Computed values

an O vacancy near the interface of Al2O3 on GaN(0001), 1.7 Å into the amorphous Al2O3 from interface 2, the N face, (000-1), of GaN against Al2O3, at a site bonded to 3 Al
functional: HISS
remark: one site in one model; shallow levels aren't counted; the defect moves or rebonds away from this site; a lower structure may be missing
stable charge with the Fermi level at the VBM of GaN: 2 e
stable charge with the Fermi level at the CBM of GaN: 0.00 e

•N≡Ga3 center near the interface of SiO2 on GaN(1-100), GaN side of interface 1, d = 1.0 Å
functional: TASK
remark: one site in one model; shallow levels aren't counted
stable charge with the Fermi level at the VBM of GaN: 0.00 e
stable charge with the Fermi level at the CBM of GaN: -1 e

interface-adjacent H interstitial at the coherent Al0.25Ga0.75N/GaN(0001) heterointerface, 5.0 Å into the Al0.25Ga0.75N from interface 1, the Ga face, (0001), of GaN against Al0.25Ga0.75N, bonded to 1 N at charge +1, bonded to 1 Al + 2 Ga at charge -1
functional: DFT (r2SCAN)
remark: one site in one model; shallow levels aren't counted
stable charge with the Fermi level at the VBM of GaN: 1 e
stable charge with the Fermi level at the CBM of GaN: -1 e

vacant Ga site near the interface of pseudomorphic Al0.5Ga0.5N on GaN(0001), 6.0 Å into Al0.5Ga0.5N from interface 2, N-face GaN (000-1) / Al0.5Ga0.5N, 4-fold N coordination
functional: TASK
remark: one site in one model; shallow levels aren't counted; a nearby site is lower; a lower state of another sort isn't counted
stable charge with the Fermi level at the VBM of GaN: 0.00 e
stable charge with the Fermi level at the CBM of GaN: -3 e

interstitial H near the interface of Si3N4 on the polar faces of GaN, 0.2 Å into the amorphous Si3N4 from interface 2, the N face, (000-1), of GaN against Si3N4, bonded to 1 N at charge +1, bonded to 1 N at charge -1
functional: TASK
remark: one site in one model; shallow levels aren't counted; the H stays a proton, with its electrons on the stack's own atoms; its depth differs with its charge
stable charge with the Fermi level at the VBM of GaN: 1 e
stable charge with the Fermi level at the CBM of GaN: -1 e

•N≡Ga3 center near the interface of Al2SiO5 on GaN(0001), 1.2 Å from the Al2SiO5/N-face GaN(000-1) interface (interface 2), on the GaN side
functional: DFT (r2SCAN)
remark: one site in one model; shallow levels aren't counted
stable charge with the Fermi level at the VBM of GaN: 0.00 e
stable charge with the Fermi level at the CBM of GaN: -1 e

a Ga dangling bond (backed by three N) near the interface of HfO2 on GaN(0001), 0.7 Å into the GaN from interface 1, the Ga face, (0001), of GaN against HfO2
functional: DFT (r2SCAN)
remark: one site in one model; shallow levels aren't counted
stable charge with the Fermi level at the VBM of GaN: 1 e
stable charge with the Fermi level at the CBM of GaN: 0.00 e